Computed values

Compound	System	Functional	IrO center-of-mass kinetic energy along the surface normal at 202.57 fs [eV]	IrO center-of-mass kinetic energy along the surface normal at 258.25 fs [eV]
Ir(111), with a quarter layer of O in fcc hollows (2×2)	recoil ejection of IrO from the surface, kick along the outward normal to the group IrO as a whole with ligands that it shared with its neighbours, which has 9 Ir-Ir and 2 O-Ir bonds to the surface and whose Ir lies 1.22 Å below the highest atom, 1.02 nm² cell at 0 K, one trajectory after a recoil of 9.908 eV	r2SCAN molecular dynamics	0.95	0.80